DFT results

We ran HSE06 on r2SCAN geometries on a Zn atom (bonded to 4 O; 3.81 Å from the defect) at an O vacancy holding one H (charge +1; as H on metal; the missing O was bonded to 1 In, 1 Ga and 1 Zn; nearest metals Ga at 1.8 Å, Zn at 1.9 Å, In at 2.2 Å, In at 3.5 Å and Ga at 3.5 Å) in a-InGaZnO (In:Ga:Zn = 2:1:2) (remark: such values missed their lab check; a learned potential made the glass; the sign means little, as η is near 1) and found that its ⁶⁷Zn quadrupole coupling constant (C_Q) is 13.3 MHz. We ran scalar-relativistic CCSD(T) on a pair of neutral Pd and W atoms in vacuum (lowest-energy state found, separate α and β spatial orbitals) (remark: unlike r2SCAN's) and found that its difference between the numbers of majority- and minority-spin electrons at 1.6 Å is 2. When the reaction Ru(Me-amd)2* + H* → Ru(Me-amd)* + HMe-amd* on Ru(0001) (HMe-amd: N,N'-dimethylacetamidine, Me-amd: N,N'-dimethylacetamidinate) is calculated with harmonic transition-state theory on optB88-vdW//rev-vdW-DF2 (remark: the same calculation in rev-vdW-DF2 missed its lab check on barriers; the path may rise further; a much lower path may exist; only an estimate, as no saddle converged), the 200 °C forward rate constant per site at unit coverages, log10(k/s⁻¹) is 0.1, the 300 °C forward rate constant per site at unit coverages, log10(k/s⁻¹) is 2.7, the 400 °C forward rate constant per site at unit coverages, log10(k/s⁻¹) is 4.5 and the common logarithm of the rate constant of the back reaction in s⁻¹ per site, at 300 °C and unit coverages is 6.3. When an O vacancy with added N near the interface of amorphous Al2O3 on amorphous InGa3Zn2O8 (0.4 Å into the amorphous Al2O3 from interface 2) is calculated with DFT-HSE06 (remark: one site in one model), the net magnetic moment (spin only) in charge state +3 is 2 μB, the shortest bond length of the N atom, to O, charge state +3 is 1.22 angstrom, the intrinsic atomic orbital (IAO) partial charge of N in charge state +3 is -0.14 e and the maximum Hirshfeld spin moment on a single atom (N), charge state +3 is 1.00 μB. We ran HISS on amorphous indium gallium zinc oxide (In:Ga:Zn = 10:1:1 in atomic ratio) with interstitial oxygen (where the defect of charge 0 is a peroxide species, first O coordinated to Ga at 1.87 Å and In at 2.24 Å, second to In at 2.21 and 2.30 Å, E_F at the bottom of the conduction band, with respect to 1/2 O2) (remark: a learned potential made the glass; not checked against measurements, and a related check on crystals missed; one site in one model) and found that its energy required to form the defect in charge state 0 is 0.76 eV and its energy required to form the defect in charge state -2 is -0.61 eV. When a surface Si atom (bonded to Cl and Si, and to 2 F of the adsorbate; 0.1 Å above the adsorbate-free surface's top heavy atom) beside reacted ClF3 (split into Cl (on Si) and 3 × F (on Si)) on Cl-terminated Si(100)-(2×1) (one Cl per dimer atom) (θ = 0.85 nm⁻²) is calculated with r2SCAN ΔSCF on r2SCAN+rVV10 geometries (remark: other products may be lower), the Si 2p3/2 XPS peak position on a binding-energy scale zeroed at the adsorbate-free surface's vacuum level and calibrated with one measured line is 108.19 eV, the ΔBE(Si 2p3/2) vs. the substrate peak is 3.26 eV, the Si 2p3/2 initial-state shift vs. the substrate line is 1.71 eV and the final-state relaxation term in BE(Si 2p3/2) − BE(substrate Si 2p3/2) is 1.55 eV. When interstitial H (charge 0; as H on metal; nearest metals Zn at 1.8 Å, Zn at 1.8 Å, Zn at 2.7 Å, Zn at 2.9 Å and Zn at 2.9 Å) in amorphous ternary oxide containing gallium and zinc in a mole ratio of 1 to 5 is calculated with LAK on r2SCAN geometries (remark: not checked against measurements; a learned potential made the glass; this form is never the stable one in HSE06), the RMS field spread σ_B of the whole In, Ga and H EPR hyperfine pattern about its center of gravity is 11.6 mT, the root-mean-square width of the entire electron spin resonance spectrum arising from indium, gallium and hydrogen hyperfine interactions (neglecting the nucleus that broadens it most) is 0.5 mT and the participation ratio (PR) of the spin density as a fraction of a roughly 150-atom cell is 0.067. When randomly placed interstitial N atoms in IrAl (Pm-3m) (2.8 per 100 lattice sites, begun on the site that a learned potential chose) is calculated with DFT-PBEsol (remark: the interstitials may not be on their most stable site; many interstitials left their starting site), the RMS atomic displacement from lattice sites is 0.13 angstrom, the largest principal strain against the perfect crystal at equal volume (in any cell, uncertain by up to 2 points) is 1.3 %, the mean coordination number (CN) of an interstitial with Al atoms is 2.9 and the mean coordination number (CN) of an interstitial with Ir atoms is 2. We ran B3LYP-D4/C-PCM on aqueous SiH-Si across the dimer of a nine-atom cage cut from Si(100) and capped with H (reactant state, dash marks the bond to be attacked) and found that its internuclear distance of the scissile Si–Si bond to the leaving group is 2.376 angstrom. When amorphous In-Sn oxide (In:Sn = 9:1) is calculated with HISS (remark: a learned potential made the glass; not checked against measurements; larger cells give narrower gaps), the calculated band gap including tail states is 2.88 eV. When Al on the Ti site in rutile titanium dioxide (P4_2/mnm, No. 136) (charge +1, spin 1, about Cs symmetry, nucleus: Ti with 6 O at 1.84 to 2.15 Å, 2.15 Å from the atom with the most spin, mean of 2 alike) is calculated with r2SCAN on HSE06 geometries, the ⁴⁷Ti QCC is -16.0 MHz and the net spin within the atom's Voronoi cell is -0.022 electrons. We ran LDA on r2SCAN+rVV10 geometries on an O vacancy at the 180° domain wall on (100) in polar orthorhombic (Pca2₁) ZrO2 (DW type: tetragonal pattern conserved with no polar-layer offset, charge: +2, defect position in nonpolar parent cell: (0.25, 0.75, 0.25), site: 3-fold O, DW area per defect: 51 Å², DW motion: O stays in its cation tetrahedron) (remark: not checked against measurements; depends on the cell's width) and found that its clean-wall barrier for an equal wall area is 0.186 eV. We ran DFT-r2SCAN on S migration by the interstitial mechanism in RuSi (Pm-3m) (at the highest saddle for diffusion in three dimensions, S next to 3 Si and 2 Ru) and found that its Bader charge on S is -1.41 e and its sulfur atomic volume V from Bader partitioning is 13.7 Å^3. We ran DFT-HSE06 on O on the C site neighboring a vacancy on the C sublattice in 4H-silicon carbide (4H polytype, charge -1, spin 1/2, on the hexagonal site of C and the quasi-cubic site of C, about Cs symmetry, nucleus: C with 4 Si at 1.88 to 1.97 Å, 4.01 Å from the atom with the most spin, mean of 2 alike) and found that its A_iso(¹³C) is 38.1 MHz, its b(¹³C) (where A∥ = a + 2b) is 2.57 MHz, its net spin within the atom's Voronoi cell is 0.038 electrons, its PAW-sphere s spin population of the atom is 0.005 electrons and its p-projected spin magnetization within the atom's PAW sphere is 0.013 electrons. When the band of the scissor of SiH2 bonded to two O (one mode per cell) at the reacting site after the step O-SiH3* + H2O → O-SiH2(OH)* + H2 (earlier: SiH3(NiPr2) binds at O-H and loses NiPr2 as HNiPr2) on hydroxylated α-cristobalite SiO2(101) (single silanols, 4.9 OH/nm²) (computational cell 1.6 nm² in area) is calculated with rev-vdW-DF2 (remark: not checked against measurements; the product may have lower forms), the surface-normal component of the infrared intensity per cell is 51 km/mol. We ran r2SCAN+rVV10 on one He atom in Nb2O5 in non-crystalline form (most stable site in a single supercell, center 3.05 Å from the nearest unperturbed host atom, shortest guest–host distance d(He–O) = 3.06 Å, static) (remark: a learned potential made the glass) and found that its maximum guest harmonic frequency in the frozen-host approximation is 110 cm⁻¹, its harmonic vibrational frequency of the guest's 2nd highest mode with the glass atoms frozen is 80 cm⁻¹ and its harmonic vibrational frequency of the guest's 3rd highest mode with the glass atoms frozen is 70 cm⁻¹. When an In atom (bonded to 5 O; 3.00 Å from the defect) at interstitial H (charge -1; as a hydroxyl; nearest metals Ga at 2.5 Å, Zn at 2.5 Å, Ga at 2.6 Å, In at 3.0 Å and Zn at 3.4 Å) in a-InGaZnO (In:Ga:Zn = 1:3:2) is calculated with DFT-r2SCAN (remark: such values missed their lab check, which had only other elements; a learned potential made the glass; metals trap two of the electrons, and in HSE06 such forms are almost never as stable as charge +1; the sign means little, as η is near 1), the QCC C_Q for In-115 is -216 MHz and the quadrupole asymmetry parameter η is 0.95. We ran r2SCAN+rVV10//rev-vdW-DF2 on the surface reaction Ta((CH3)3CN)(ads) → Ta(ads) + (CH3)3CN(ads) on Al3Ta(110) (Al termination) (remark: this method puts whole depositions too far uphill) and found that its ΔE of reaction with adsorbates at infinite separation is 0.84 eV. When BCl3 on GaN(0001) with 75% of top Ga sites capped by NH2 and 25% by NH3 (molecular adsorption, coverage 0.95 nm⁻²) is calculated with RPBE-D3//r2SCAN+rVV10 (remark: not checked against measurements; the slab has an unscreened polarization field), the E_ads (negative for stable adsorption) is -0.84 eV. When amorphous Ga2O3 containing an O_i defect (peroxide configuration when the defect charge is 0, one O coordinated to Ga at 1.89 and 2.02 Å, the other to Ga at 1.88 and 2.05 Å, Fermi energy at the conduction band edge, relative to ½O2) is calculated with HISS (remark: a learned potential made the glass; not checked against measurements, and a related check on crystals missed; one site in one model), the energy required to form the defect in charge state 0 is 1.47 eV and the energy required to form the defect in charge state -2 is -2.93 eV. When Hf on the Si site in β-silicon nitride (neutral defects at 1e20 cm⁻³) is calculated with PBEsol (partly with r2SCAN force constants) + T-matrix and Boltzmann transport (remark: the same calculation in r2SCAN missed its lab check; this method makes the pure crystal's conductivity far too high), the 300 K lattice thermal conductivity k_⊥c is 36.7 W/m-K and the c-axis lattice thermal conductivity κ_L at 300 K is 70.6 W/m-K. We ran ωB97M(2)//PBE0-D3(BJ) on the gas-phase reaction Pb(OiPr)4 → Pb(OH)(OiPr)3 + propene (remark: not checked against measurements) and found that its ΔH_rxn at 298 K is 71.6 kJ/mol. We ran BEEF-vdW on rev-vdW-DF2 geometries on an ordered monolayer of the sulfonic acid C8H18O3S (R-SO3H → RSO3* + H*, R = octyl, H* on a surface anion) on bare α-Al2O3(0001) (3.41 molecules per nm², 2 per cell) (remark: not checked against measurements) and found that its average reaction energy per adsorbate (uncoated surface and gas as reference, negative = favourable) is -3.17 eV. When H in an interstitial position in alpha-beryllium oxide (charge -1, atom: O with 4 Be at 1.58 to 1.68 Å, 2.0 Å from the defect) is calculated with PBEsol ΔSCF on r2SCAN geometries (remark: such values missed their lab check), the O 1s core-level binding energy shift from the defect-free crystal is -1.12 eV. We ran r2SCAN-D4//ωB97X-D3(BJ) on the ionizing electron–AlF3(CO) collision in the gas phase that yields the AlF3 cation, a neutral CO fragment and 2 free electrons (remark: not checked against measurements) and found that its thermochemical onset at 0 K is 14.42 eV. When the reaction cyclo[CH(O)CHCHCHCH]* + O* → cyclo[CCHCH(O)CHCH]* + OH* on Ir(211) is calculated with harmonic transition-state theory on RPBE//rev-vdW-DF2 (remark: a much lower path may exist), the 200 °C forward rate constant per site at unit coverages, log10(k/s⁻¹) is -12.2, the 300 °C forward rate constant per site at unit coverages, log10(k/s⁻¹) is -7.8, the 400 °C forward rate constant per site at unit coverages, log10(k/s⁻¹) is -4.7 and the common logarithm of the rate constant of the back reaction in s⁻¹ per site, at 300 °C and unit coverages is -1.4. When the gas-phase reaction Co(guan)2 → Co(guan) + guan (guan: N,N'-diisopropyl-2-dimethylamidoguanidinato) is calculated with r2SCAN-D4//PBE0-D3(BJ) (remark: not checked against measurements; a ground state's spin is unsure), the reaction enthalpy for bond cleavage at 298 K is 394.7 kJ/mol. We ran LC-ωPBE-D3(BJ)/SMD//B3LYP-D4 with no outer waters on ligand substitution in water ([Al(C6H4O2)(H2O)4]⁺ + C6H4O2²⁻ ⇄ [Al(C6H4O2)2(H2O)2]⁻ + 2 H2O) (ligand, in any protonation state: catecholate) (remark: the same calculation in ωB97M-V/SMD missed its lab check; the method's mean absolute error on like measurements is 8.8 log units) and found that its log10 K_assoc at T = 25 °C is 34.0. When the reaction PH3* → PH2* + H* on Al-terminated RuAl(100) is calculated with harmonic transition-state theory on r2SCAN+rVV10//rev-vdW-DF2 (remark: the same calculation in rev-vdW-DF2 missed its lab check on barriers; further bonds break past the saddle), the lg(k_fwd/s⁻¹) at 200 °C is 6.0, the lg(k_fwd/s⁻¹) at 300 °C is 7.3, the lg(k_fwd/s⁻¹) at 400 °C is 8.3, the common logarithm of the rate constant of the back reaction in s⁻¹ per site, at 300 °C and unit coverages is 4.1 and the common logarithm of the reaction probability per molecule striking the surface from the gas at 300 °C is -2.5. When a Zn atom (bonded to 4 O; 3.50 Å from the defect) at an O vacancy (charge 0; the missing O was bonded to 4 Zn; nearest metals Zn at 1.7 Å, Zn at 1.9 Å, Zn at 2.1 Å, Zn at 2.8 Å and Zn at 2.9 Å) in amorphous In-Zn oxide (In:Zn = 1:5) is calculated with LAK on r2SCAN geometries (remark: such values missed their lab check; a learned potential made the glass; it may ionize in a larger cell), the ⁶⁷Zn quadrupole coupling constant (C_Q) is -20.7 MHz. We ran harmonic transition-state theory on optB88-vdW//rev-vdW-DF2 on MoO2(NH2)* rearrangement to MoO(NH)(OH)* over Mo/N-terminated β-Mo2N(001) (remark: the same calculation in rev-vdW-DF2 missed its lab check on barriers) and found that its lg(k_fwd/s⁻¹) at 200 °C is -2.4, its lg(k_fwd/s⁻¹) at 300 °C is 0.3, its lg(k_fwd/s⁻¹) at 400 °C is 2.2 and its base-10 logarithm of the reverse reaction rate constant in s⁻¹ at 300 °C is 5.8. We ran r2SCAN+rVV10 on an (010)-oriented 180° domain boundary in polar orthorhombic HfO2, space group Pca2_1 (unflipped tetragonal pattern, half-cell-shifted polar layers, under -1.5% (a) and 0% (b) strain orthogonal to the polar axis) (remark: not checked against measurements) and found that its calculated E_g (of a single domain, on the supercell's k-mesh) is 4.98 eV, its calculated E_g (with the walls, on the supercell's k-mesh) is 4.92 eV, its valence-band edge shift with respect to the single domain is 0.06 eV and its CBO relative to a single domain is 0.00 eV.